Calculated properties

Fr2Cd2Te2S [C2/m] was studied in r2SCAN+rVV10 shifted to the HSE06 gap, where its zero-frequency electronic refractive index equals 2.34, its ion-clamped dielectric constant equals 5.46, its RI at 589 nm equals 2.57, its long-wavelength Δn equals 0.095, its birefringence at 589 nm equals 0.178 and its threshold energy for direct absorption of 1 per micrometer equals 2.43 eV.
Within r2SCAN+rVV10 shifted to the HSE06 gap, C20H16N4O4 [P-1] is found to have a zero-frequency electronic refractive index of 1.89, an ion-clamped dielectric constant of 3.57, a RI at 589 nm of 1.97, a long-wavelength Δn of 0.558, a birefringence at 589 nm of 0.661 and a V-number of 14.
Mg3Al2N4 [C2/c] was studied in r2SCAN shifted to the HSE06 gap, where its zero-frequency electronic refractive index equals 2.06, its ion-clamped dielectric constant equals 4.23, its RI at 589 nm equals 2.11, its long-wavelength Δn equals 0.044, its birefringence at 589 nm equals 0.052 and its V-number equals 30.
Within r2SCAN+rVV10 shifted to the HSE06 gap, (NH4)2C6O8N6 [C2/m] is found to have a zero-frequency electronic refractive index of 2.14, an ion-clamped dielectric constant of 4.57, a RI at 589 nm of 2.94, a long-wavelength Δn of 1.094, a birefringence at 589 nm of 2.635 and a threshold energy for direct absorption of 1 per micrometer of 1.97 eV.
Within r2SCAN shifted to the HSE06 gap, Sr(AsF6)2 [I-42d] is found to have a zero-frequency electronic refractive index of 1.34, an ion-clamped dielectric constant of 1.80, a RI at 589 nm of 1.35, a long-wavelength Δn of 0.008, a birefringence at 589 nm of 0.008 and a V-number of 100.
Within r2SCAN+rVV10 shifted to the HSE06 gap, LiI·H2O [Pmma] is found to have a zero-frequency electronic refractive index of 1.83, an ion-clamped dielectric constant of 3.34, a RI at 589 nm of 1.87, a long-wavelength Δn of 0.074, a birefringence at 589 nm of 0.080 and a V-number of 30.
Sm3RuO7 [Amm2] was studied in r2SCAN shifted to the HSE06 gap, where its zero-frequency electronic refractive index equals 2.27, its ion-clamped dielectric constant equals 5.17, its RI at 589 nm equals 2.42, its long-wavelength Δn equals 0.027, its birefringence at 589 nm equals 0.031 and its threshold energy for direct absorption of 1 per micrometer equals 2.66 eV.
Within r2SCAN+rVV10 shifted to the HSE06 gap, BaGa4Te7 [Pmn21] is found to have a zero-frequency electronic refractive index of 2.94, an ion-clamped dielectric constant of 8.65, a RI at 589 nm of 3.55, a long-wavelength Δn of 0.180, a birefringence at 589 nm of 0.290 and a threshold energy for direct absorption of 1 per micrometer of 1.91 eV.
PbGaBrCl2 [P21/m] was studied in r2SCAN+rVV10 shifted to the HSE06 gap, where its zero-frequency electronic refractive index equals 2.06, its ion-clamped dielectric constant equals 4.25, its RI at 589 nm equals 2.15, its long-wavelength Δn equals 0.024, its birefringence at 589 nm equals 0.034 and its V-number equals 17.
Within r2SCAN+rVV10 shifted to the HSE06 gap, Ba3SrCl8 [I4/mmm] is found to have a zero-frequency electronic refractive index of 1.70, an ion-clamped dielectric constant of 2.88, a RI at 589 nm of 1.72, a long-wavelength Δn of 0.000, a birefringence at 589 nm of 0.000 and a V-number of 48.
Within r2SCAN+rVV10 shifted to the HSE06 gap, C12H8CuN2O4 [C2/c] is found to have a zero-frequency electronic refractive index of 1.77, an ion-clamped dielectric constant of 3.13, a RI at 589 nm of 1.80, a long-wavelength Δn of 0.428, a birefringence at 589 nm of 0.464 and a V-number of 32.
RbLaPo2 [R-3m] was studied in r2SCAN shifted to the HSE06 gap + SOC, where its zero-frequency electronic refractive index equals 2.62, its ion-clamped dielectric constant equals 6.89, its RI at 589 nm equals 3.51, its long-wavelength Δn equals 0.214, its birefringence at 589 nm equals 0.728 and its threshold energy for direct absorption of 1 per micrometer equals 1.98 eV.
Within r2SCAN+rVV10 shifted to the HSE06 gap, CsBeAs [C2/m] is found to have a zero-frequency electronic refractive index of 2.42, an ion-clamped dielectric constant of 5.87, a RI at 589 nm of 2.70, a long-wavelength Δn of 0.423, a birefringence at 589 nm of 0.681 and a threshold energy for direct absorption of 1 per micrometer of 2.65 eV.
SrCaCdO2Cl2 [Cm] was studied in r2SCAN shifted to the HSE06 gap, where its zero-frequency electronic refractive index equals 1.80, its ion-clamped dielectric constant equals 3.25, its RI at 589 nm equals 1.83, its long-wavelength Δn equals 0.019, its birefringence at 589 nm equals 0.022 and its V-number equals 37.
Within r2SCAN shifted to the HSE06 gap, NaCeAgS3 [P21/m] is found to have a zero-frequency electronic refractive index of 2.54, an ion-clamped dielectric constant of 6.46, a RI at 589 nm of 3.03, a long-wavelength Δn of 0.480, a birefringence at 589 nm of 0.950 and a threshold energy for direct absorption of 1 per micrometer of 1.81 eV.
Within r2SCAN shifted to the HSE06 gap, InGaF4 [C2/c] is found to have a zero-frequency electronic refractive index of 1.85, an ion-clamped dielectric constant of 3.42, a RI at 589 nm of 1.93, a long-wavelength Δn of 0.185, a birefringence at 589 nm of 0.269 and a V-number of 13.
BaSrYSbO6 [P222] was studied in r2SCAN shifted to the HSE06 gap, where its zero-frequency electronic refractive index equals 1.90, its ion-clamped dielectric constant equals 3.61, its RI at 589 nm equals 1.93, its long-wavelength Δn equals 0.003, its birefringence at 589 nm equals 0.003 and its V-number equals 47.
Within r2SCAN shifted to the HSE06 gap, RbNaTeF6 [P312] is found to have a zero-frequency electronic refractive index of 1.51, an ion-clamped dielectric constant of 2.28, a RI at 589 nm of 1.54, a long-wavelength Δn of 0.010, a birefringence at 589 nm of 0.009 and a V-number of 29.
Within r2SCAN+rVV10 shifted to the HSE06 gap, Rb2CuPS4 [Fddd] is found to have a zero-frequency electronic refractive index of 2.01, an ion-clamped dielectric constant of 4.04, a RI at 589 nm of 2.08, a long-wavelength Δn of 0.153, a birefringence at 589 nm of 0.175 and a V-number of 17.
Within r2SCAN+rVV10 shifted to the HSE06 gap, C9H11Cl2NO2 [C2/m] is found to have a zero-frequency electronic refractive index of 1.67, an ion-clamped dielectric constant of 2.80, a RI at 589 nm of 1.69, a long-wavelength Δn of 0.150, a birefringence at 589 nm of 0.160 and a V-number of 59.
Within r2SCAN+rVV10 shifted to the HSE06 gap, Sr2TeCl2 [P-3m1] is found to have a zero-frequency electronic refractive index of 1.98, an ion-clamped dielectric constant of 3.93, a RI at 589 nm of 2.06, a long-wavelength Δn of 0.030, a birefringence at 589 nm of 0.040 and a V-number of 19.
Within r2SCAN+U shifted to the HSE06 gap, CoV2O6 [C2/c] is found to have a zero-frequency electronic refractive index of 2.17, an ion-clamped dielectric constant of 4.72, a RI at 589 nm of 2.29, a long-wavelength Δn of 0.157, a birefringence at 589 nm of 0.180 and a V-number of 13.
Within r2SCAN shifted to the HSE06 gap, BaZr(BO3)2 [R-3c] is found to have a zero-frequency electronic refractive index of 1.77, an ion-clamped dielectric constant of 3.13, a RI at 589 nm of 1.79, a long-wavelength Δn of 0.080, a birefringence at 589 nm of 0.084 and a V-number of 50.
Within r2SCAN shifted to the HSE06 gap, LiPdIO6 [P-31c] is found to have a zero-frequency electronic refractive index of 2.24, an ion-clamped dielectric constant of 5.01, a RI at 589 nm of 2.35, a long-wavelength Δn of 0.318, a birefringence at 589 nm of 0.385 and a V-number of 14.